r2SCAN+rVV10 run on Pca2₁ ZrO2 with 6.25% Nd on cation sites, compensated by vacancies on 1.56% of O sites, zero stress, single Zr30Nd2O63 SQS, lowest-energy unconstrained switching path found, 32 f.u. reversed (remark: not checked against measurements) finished: energy barrier for polarization reversal = 28.7 meV per formula unit
HSE06 on r2SCAN+rVV10 geometries run on wurtzite Al0.75Sc0.25N with Y on 2.08% of the cation sites, stress-free, one quasi-random Al35Sc12YN48 cell, uniform polarization reversal through the layered hexagonal structure (remark: not checked against measurements) finished: energy barrier for polarization reversal = 120.2 meV per formula unit
r2SCAN+rVV10 run on AlN (wurtzite), Sc content 41.7% of all cation sites, Sc in alternate (0001) layers only, unstressed, Al28Sc20N48 simulation cell, collective (uniform) polarization switching through a layered hexagonal intermediate structure (remark: not checked against measurements) finished: energy barrier for polarization reversal = 82.2 meV per formula unit, end-point energy difference of the switching path (final minus initial) at fixed dopant arrangement = 0.0 meV per formula unit
DFT (PBEsol) run on substoichiometric polar Pca2_1 HfO2 with uncompensated oxygen vacancies occupying 1.56% of the O sublattice, (001) film at -2% biaxial strain, Hf32O63 cell, lowest unconstrained path found for polarization reversal in 32 formula units (remark: not checked against measurements; a path that begins at a vacancy wasn't tried) finished: energy barrier for polarization reversal = 31.6 meV per formula unit
DFT (r2SCAN) run on wurtzite-structure Al0.83Sc0.17N with 4.17% of its cation sites occupied by Gd, zero stress, single Al38Sc8Gd2N48 SQS, lowest-energy unconstrained switching path found, 48 f.u. reversed (remark: not checked against measurements) finished: energy barrier for polarization reversal = 69.8 meV per formula unit
r2SCAN+rVV10 run on Gd,Ti-codoped polar orthorhombic (Pca2_1) ZrO2 with Gd on 12.5% and Ti on 6.25% of the cation sites and compensating vacancies on 3.12% of the O sites, fully relaxed, one Zr26Gd4Ti2O62 SQS, uniform shift-across (SA) switching path through Pbcm, O passing through the cation planes (remark: not checked against measurements; the polar phase is strongly distorted) finished: energy barrier for polarization reversal = 132.7 meV per formula unit, end-point energy difference of the switching path (final minus initial) at fixed dopant arrangement = 45.0 meV per formula unit, switched charge density along c divided by two (P_s) = 69.8 μC/cm²
DFT (PBEsol) run on polar orthorhombic (Pca21) Hf0.5Zr0.5O2, (001) film at +2% biaxial strain, one quasi-random Hf16Zr16O64 cell, uniform polarization reversal with oxygen crossing the cation planes, through Pbcm (remark: not checked against measurements) finished: energy barrier for polarization reversal = 155.6 meV per formula unit, switched charge density along c divided by two (P_s) = 69.8 μC/cm²
r2SCAN+rVV10 run on polar orthorhombic (Pca21) ZrO2 with Sc on 6.25% of the cation sites, compensating vacancies on 1.56% of the O sites and uncompensated vacancies on 1.56% of the O sites, stress-free, one quasi-random Zr30Sc2O62 cell, uniform polarization reversal through the tetragonal structure (remark: not checked against measurements) finished: energy barrier for polarization reversal = 36.9 meV per formula unit, end-point energy difference of the switching path (final minus initial) at fixed dopant arrangement = 12.2 meV per formula unit, switched charge density along c divided by two (P_s) = 49.7 μC/cm²
HSE06 on r2SCAN+rVV10 geometries run on polar orthorhombic (Pca21) ZrO2 with Si on 6.25% of the cation sites and uncompensated vacancies on 1.56% of the O sites, stress-free, one quasi-random Zr30Si2O63 cell, uniform polarization reversal through the tetragonal structure (remark: not checked against measurements; the path passes a structure below both polar states) finished: energy barrier for polarization reversal = 20.6 meV per formula unit
DFT (PBEsol) run on wurtzite Al0.67Sc0.33N with B on 16.7% of the cation sites, (0001) film at +2% biaxial strain, one quasi-random Al24Sc16B8N48 cell, uniform polarization reversal through the layered hexagonal structure (remark: not checked against measurements) finished: energy barrier for polarization reversal = 187.2 meV per formula unit, end-point energy difference of the switching path (final minus initial) at fixed dopant arrangement = 42.7 meV per formula unit
DFT (PBEsol) run on Pca2₁ ZrO2 with 6.25% Y on cation sites, compensated by vacancies on 1.56% of O sites, film orientation (111), biaxial strain +2%, one Zr30Y2O63 SQS, switching path: uniform, via Pbcm, oxygen through the cation planes (remark: not checked against measurements) finished: energy barrier for polarization reversal = 149.3 meV per formula unit, end-point energy difference of the switching path (final minus initial) at fixed dopant arrangement = -2.8 meV per formula unit, switched charge density along c divided by two (P_s) = 70.4 μC/cm²
DFT (LDA) run on polar orthorhombic (Pca21) HfO2 with Cd on 3.12% of the cation sites and compensating vacancies on 1.56% of the O sites, stress-free, one quasi-random Hf31CdO63 cell, uniform polarization reversal with the polar and spacer layers swapping roles (remark: not checked against measurements; another path to the same state is lower) finished: energy barrier for polarization reversal = 142.8 meV per formula unit
DFT (LDA) run on Pca2₁ Hf0.5Zr0.5O2 with 6.25% Pb on cation sites, compensated by vacancies on 3.12% of O sites, fully relaxed, one Hf15Zr15Pb2O62 SQS, uniform shift-across (SA) switching path through Pbcm, O passing through the cation planes (remark: not checked against measurements) finished: energy barrier for polarization reversal = 127.1 meV per formula unit, end-point energy difference of the switching path (final minus initial) at fixed dopant arrangement = 1.0 meV per formula unit, switched charge density along c divided by two (P_s) = 63.1 μC/cm²
DFT (PBEsol) run on Pca2₁ ZrO2 with 3.12% Ca on cation sites, compensated by vacancies on 1.56% of O sites, (111) film under 0% biaxial strain, one quasirandom Zr31CaO63 supercell, lowest of the unconstrained polarization-reversal paths found, 32 f.u. reversed (remark: not checked against measurements) finished: energy barrier for polarization reversal = 26.8 meV per formula unit
DFT (PBEsol) run on wurtzite-structure GaN with 16.7% of its cation sites occupied by Y, no applied stress, one quasirandom Ga40Y8N48 supercell, single-domain homogeneous reversal by way of the h-BN-type structure (remark: not checked against measurements) finished: energy barrier for polarization reversal = 331.9 meV per formula unit, end-point energy difference of the switching path (final minus initial) at fixed dopant arrangement = 2.4 meV per formula unit
r2SCAN+rVV10 run on polar orthorhombic (Pca21) Hf0.5Zr0.5O2 with Ti on 3.12% of the cation sites, stress-free, one quasi-random Zr16Hf15TiO64 cell, uniform polarization reversal with the polar and spacer layers swapping roles (remark: not checked against measurements; another path to the same state is lower) finished: energy barrier for polarization reversal = 88.6 meV per formula unit
DFT (LDA) run on wurtzite GaN co-doped with Zn (16.7% of cation sites) and Nb (8.33% of cation sites), no applied stress, one quasirandom Ga36Zn8Nb4N48 supercell, single-domain homogeneous reversal by way of the h-BN-type structure (remark: not checked against measurements) finished: energy barrier for polarization reversal = 357.6 meV per formula unit, end-point energy difference of the switching path (final minus initial) at fixed dopant arrangement = 1.4 meV per formula unit, switched charge density along c divided by two (P_s) = 133.9 μC/cm²
DFT (r2SCAN) run on wurtzite GaN with 16.7% Sc on the cation sublattice, the Sc atoms filling neighboring basal planes in turn, unstressed, Ga40Sc8N48 simulation cell, collective (uniform) polarization switching through a layered hexagonal intermediate structure (remark: not checked against measurements) finished: energy barrier for polarization reversal = 370.7 meV per formula unit, end-point energy difference of the switching path (final minus initial) at fixed dopant arrangement = 0.1 meV per formula unit
DFT (r2SCAN) run on polar Pca2₁ phase of ZrO2 with 6.25 cat.% Ce, (111) film under +3% biaxial strain, one quasirandom Zr30Ce2O64 supercell, lowest of the unconstrained polarization-reversal paths found, 32 f.u. reversed (remark: not checked against measurements; its saddle is one of uniform reversal) finished: energy barrier for polarization reversal = 1.3 meV per formula unit
DFT (LDA) run on polar orthorhombic (Pca21) HfO2 with Nd on 6.25% of the cation sites and compensating vacancies on 1.56% of the O sites, stress-free, one quasi-random Hf30Nd2O63 cell, uniform polarization reversal with oxygen crossing the cation planes, through Pbcm (remark: not checked against measurements) finished: energy barrier for polarization reversal = 152.6 meV per formula unit, end-point energy difference of the switching path (final minus initial) at fixed dopant arrangement = 4.2 meV per formula unit, switched charge density along c divided by two (P_s) = 66.3 μC/cm²
DFT (LDA) run on polar orthorhombic (Pca21) HfO2 with Al on 6.25% of the cation sites and compensating vacancies on 1.56% of the O sites, (111) film at -2% biaxial strain, one quasi-random Hf30Al2O63 cell, uniform polarization reversal with oxygen crossing the cation planes, through Pbcm (remark: not checked against measurements; the polar phase is strongly distorted) finished: energy barrier for polarization reversal = 132.3 meV per formula unit, end-point energy difference of the switching path (final minus initial) at fixed dopant arrangement = 9.8 meV per formula unit, switched charge density along c divided by two (P_s) = 77.6 μC/cm²
DFT (r2SCAN) run on wurtzite AlN with Y on 16.7% of the cation sites, (0001) film at +3% biaxial strain, one quasi-random Al40Y8N48 cell, uniform polarization reversal through the layered hexagonal structure (remark: not checked against measurements) finished: energy barrier for polarization reversal = 229.2 meV per formula unit, end-point energy difference of the switching path (final minus initial) at fixed dopant arrangement = 2.0 meV per formula unit
DFT (r2SCAN) run on Pca2₁ HfO2 with 3.12% Sr on cation sites, compensated by vacancies on 1.56% of O sites, (001)-oriented film at 0% epitaxial strain, biaxial, one Hf31SrO63 special quasirandom structure, uniform switching in which polar layers become spacers and vice versa (remark: not checked against measurements) finished: energy barrier for polarization reversal = 46.4 meV per formula unit, end-point energy difference of the switching path (final minus initial) at fixed dopant arrangement = 20.1 meV per formula unit, switched charge density along c divided by two (P_s) = 47.6 μC/cm²
DFT (LDA) run on Pca2₁ ZrO2 with 12.5% In on cation sites, compensated by vacancies on 3.12% of O sites, fully relaxed, one Zr28In4O62 SQS, uniform shift-across (SA) switching path through Pbcm, O passing through the cation planes (remark: not checked against measurements) finished: energy barrier for polarization reversal = 132.0 meV per formula unit, end-point energy difference of the switching path (final minus initial) at fixed dopant arrangement = 5.7 meV per formula unit, switched charge density along c divided by two (P_s) = 68.9 μC/cm²
DFT (r2SCAN) run on wurtzite AlN co-doped with Mg (16.7% of cation sites) and Ta (8.33% of cation sites), (0001) thin film, in-plane biaxial strain +2%, one Al36Mg8Ta4N48 quasirandom supercell, homogeneous ferroelectric switching along the path through the planar h-BN-like configuration (remark: not checked against measurements) finished: energy barrier for polarization reversal = 190.7 meV per formula unit, end-point energy difference of the switching path (final minus initial) at fixed dopant arrangement = 6.4 meV per formula unit, switched charge density along c divided by two (P_s) = 116.9 μC/cm²
DFT (LDA) run on polar orthorhombic (Pca21) ZrO2 with Si on 6.25% of the cation sites, with the dopants filling adjacent cation planes in turn, normal to the polar phase's b axis, stress-free, Zr30Si2O64 cell, lowest unconstrained path found for polarization reversal in 32 formula units (remark: not checked against measurements) finished: energy barrier for polarization reversal = 43.1 meV per formula unit
r2SCAN+rVV10 run on wurtzite Al0.83Sc0.17N with compensating vacancies on 4.17% of the cation sites and compensating vacancies on 4.17% of the N sites, stress-free, one quasi-random Al38Sc8N46 cell, uniform polarization reversal through the layered hexagonal structure (remark: not checked against measurements) finished: energy barrier for polarization reversal = 82.4 meV per formula unit, end-point energy difference of the switching path (final minus initial) at fixed dopant arrangement = 1.6 meV per formula unit
DFT (PBEsol) run on wurtzite-type ZnO containing In at 4.17% of cation sites and charge-balancing cation vacancies at 2.08% of cation sites, no applied stress, one quasirandom Zn45In2O48 supercell, single-domain homogeneous reversal by way of the h-BN-type structure (remark: not checked against measurements) finished: energy barrier for polarization reversal = 98.3 meV per formula unit, end-point energy difference of the switching path (final minus initial) at fixed dopant arrangement = -1.0 meV per formula unit, switched charge density along c divided by two (P_s) = 82.9 μC/cm²
HSE06 on r2SCAN+rVV10 geometries run on wurtzite-structure AlN with 4.17% of its cation sites occupied by Er, no applied stress, one quasirandom Al46Er2N48 supercell, single-domain homogeneous reversal by way of the h-BN-type structure (remark: not checked against measurements) finished: energy barrier for polarization reversal = 221.2 meV per formula unit
DFT (r2SCAN) run on Pca2₁ HfO2 with 3.12% Mg on cation sites, compensated by vacancies on 1.56% of O sites, (001) layer under equibiaxial strain of 0%, one Hf31MgO63 special quasi-random cell, domain-wall-free polarization reversal through the tetragonal phase (remark: not checked against measurements; the tetragonal structure is distorted) finished: energy barrier for polarization reversal = 70.1 meV per formula unit, end-point energy difference of the switching path (final minus initial) at fixed dopant arrangement = 9.4 meV per formula unit, switched charge density along c divided by two (P_s) = 48.4 μC/cm²
HSE06 on r2SCAN+rVV10 geometries run on polar orthorhombic (Pca21) HfO2 with Ce on 6.25% of the cation sites, (111) film at -2% biaxial strain, one quasi-random Hf30Ce2O64 cell, uniform polarization reversal with oxygen crossing the cation planes, through Pbcm (remark: not checked against measurements) finished: energy barrier for polarization reversal = 171.8 meV per formula unit
HSE06 on r2SCAN+rVV10 geometries run on Y-doped polar orthorhombic (Pca2_1) HfO2 with Y on 6.25% of cation sites, compensating vacancies on 1.56% and uncompensated vacancies on 1.56% of the O sites, zero pressure, single Hf30Y2O62 SQS realization, uniform (no nucleation or domain walls) switching through the tetragonal phase (remark: not checked against measurements) finished: energy barrier for polarization reversal = 66.9 meV per formula unit